C2H4 adsorbed on low-cristobalite SiO2(101) with a surface Si–CH3 density of 4.9 nm⁻² (molecular adsorption, coverage 0.61 nm⁻²) was studied in r2SCAN+rVV10, where its shortest nonbonded C···H distance between adsorbate C and surface H equals 2.71 Å, its largest C-H bond length change upon adsorption equals 0.003 Å and its largest change in C-C bond length on adsorption equals 0.000 Å.
CO adsorbed on Si(100)-(2×1), with one OH and one H on each dimer, and every OH on the same side of the row (coverage 0.85 per nm², intact) was studied in r2SCAN+rVV10 (remark: at best metastable, as a reacted form is lower in r2SCAN+rVV10), where its shortest nonbonded C···H distance between adsorbate C and surface H equals 2.10 Å and its largest C-O bond length change upon adsorption equals -0.002 Å.
Within r2SCAN+rVV10, C2H5 on hydroxylated α-Al2O3(0001) with 15.3 bridging OH per nm² (molecular adsorption, coverage 0.73 nm⁻²) is found to have a shortest nonbonded C···H distance between adsorbate C and surface H of 2.35 Å, a largest C-H bond length change upon adsorption of 0.004 Å and a largest change in C-C bond length on adsorption of 0.002 Å.
imidazole adsorbed on diamond(100)-(2×1), with one H on each dimer atom (molecular adsorption, coverage 0.99 nm⁻²) was studied in r2SCAN+rVV10, where its shortest nonbonded C···H distance between adsorbate C and surface H equals 2.63 Å.